Calculations on the neutral bismuth vacancy (V_Bi) (site 1 of 2) in InBi3Te6 (space group Cmc21) (40-atom cell, μi = μi(pure element)) with r2SCAN yield a formation energy E_f of 1.34 eV.